First-principles data

formula	space group	system	theory	remark	result
HfFeAl5	P4/mmm	Zn substituting for Fe, 1 in 4	mBEEF	-	DOS within ~0.4 eV of EF 0.365 states/eV per atom
NiAs-type TiSe	-	Fe atom occupying a Ti lattice site, 1 in 18	HSE06	-	DOS within ~0.4 eV of EF 0.272 states/eV per atom; spin polarization ratio near the Fermi energy -3.95 %; total spin moment per cell 3.694 Bohr magnetons; largest atomic spin magnetic moment 3.054 Bohr magnetons
AuLaSrGe	F4̄3m, No. 216	neutral La vacancy, 32-atom cell	r2SCAN+D3(BJ)+SOC	-	DOS within ~0.4 eV of EF 0.436 states/eV per atom
Bi₂Zr₄Sb	I4̄2d, No. 122	Sn atom occupying a Sb lattice site, 1 in 4	r2SCAN	-	DOS within ~0.4 eV of EF 0.703 states/eV per atom
Au3Sb2	P21/c	-	HSE06	-	DOS within ~0.4 eV of EF 0.321 states/eV per atom
HfScN₂	P4/mmm, No. 123	Ti atom occupying a Hf lattice site, 1 in 8	r2SCAN+SOC	-	DOS within ~0.4 eV of EF 0.229 states/eV per atom
PdRuLa₂	Fm3̄m, No. 225	-	WC	-	DOS within ~0.4 eV of EF 0.604 states/eV per atom
Al₈AuPd₇	Cm, No. 8	-	PBEsol	-	DOS within ~0.4 eV of EF 0.374 states/eV per atom
La5Sn3O	Fmmm	Cl substituting for O, 1 in 4	SOGGA	-	DOS within ~0.4 eV of EF 0.895 states/eV per atom
RuNbK₂O₆	Fm3̄m, No. 225	neutral Ru vacancy, 40-atom cell	HSE06	doubtful: the cells may be in different spin or electronic states, so their differences needn't come from the stated change	DOS within ~0.4 eV of EF 0.358 states/eV per atom
Sr2Pt3AuGe4	P-4m2	neutral Pt vacancy (5-fold site), 30-atom cell	PBEsol	-	DOS within ~0.4 eV of EF 0.447 states/eV per atom
CuPt₇	Fm3̄m, No. 225	Na atom occupying a Cu lattice site, 1 in 4	r2SCAN+SOC	-	DOS within ~0.4 eV of EF 1.039 states/eV per atom
Sn₂Sc₅Sb	I4/mcm, No. 140	neutral Sb antisite on the Sc site (14-fold site), 32-atom cell	r2SCAN	doubtful: the average over energy may be far from the value at the Fermi level itself, and can even change the other way	DOS within ~0.4 eV of EF 0.926 states/eV per atom
W₃NbSe₈	Imm2, No. 44	-	HSE06	-	DOS within ~0.4 eV of EF 0.204 states/eV per atom
T′-CuLa₂O₄	I4/mmm, No. 139	Ir atom occupying a Cu lattice site, 1 in 5	optB88-vdW	-	DOS within ~0.4 eV of EF 0.209 states/eV per atom; spin polarization ratio near the Fermi energy -36.70 %; total spin moment per cell 2.462 Bohr magnetons; largest atomic spin magnetic moment 1.259 Bohr magnetons
Ni₄ZrP₂	P4₂/mnm, No. 136	W atom occupying a Zr lattice site, 1 in 4	LDA	-	DOS within ~0.4 eV of EF 0.695 states/eV per atom
AgAuZr₂	P4/mmm, No. 123	neutral C at an interstitial site, 32-atom cell	r2SCAN+SOC	-	DOS within ~0.4 eV of EF 0.947 states/eV per atom
RhSc₆As₂	P31m, No. 157	-	HISS	-	DOS within ~0.4 eV of EF 0.701 states/eV per atom
Hf3Cu2Al7	C2/m	Mn substituting for Cu, 1 in 6	HSE06	-	DOS within ~0.4 eV of EF 0.230 states/eV per atom
1T-NbS₂	-	Ru atom occupying a Nb lattice site, 1 in 9	HSE06+D3(BJ)	-	DOS within ~0.4 eV of EF 0.308 states/eV per atom
AlCu₂Ti	Fm3̄m, No. 225	-	HSE12s+SOC	-	DOS within ~0.4 eV of EF 0.327 states/eV per atom
PtNi5Sn2	I4/mmm	-	SOGGA	-	DOS within ~0.4 eV of EF 0.771 states/eV per atom
AuPt₂Sc₃	P4/mmm, No. 123	-	HISS	doubtful: the average over energy may be far from the value at the Fermi level itself, and can even change the other way	DOS within ~0.4 eV of EF 0.407 states/eV per atom
PtNiCo₃Fe₃	C2/m, No. 12	-	N12	-	DOS within ~0.4 eV of EF 1.114 states/eV per atom; spin polarization ratio near the Fermi energy -35.21 %; largest atomic spin magnetic moment 2.565 Bohr magnetons; mixing energy relative to Fe₃Co₃Ni₂ and Fe₃Co₃Pt₂ in the Fmmm structure 13.54 meV/atom